Calculated properties

La<sub>3</sub>CdHg<sub>2</sub> (P-3m1, no. 164) by WC (remark: doubtful: it includes the strain energy of another functional's geometry) -> enthalpy of mixing ΔH<sub>mix</sub> from the Pm-3m end members LaCd and LaHg 1.307 meV per atom